DFT results

compound, space group, theory, calculated minimum vertical band gap [eV], experiment
Sb₂Se₃, No. 62, HSE06@PBE, 1.238, "smallest direct gap 1.17 eV (orthorhombic, 298 K)"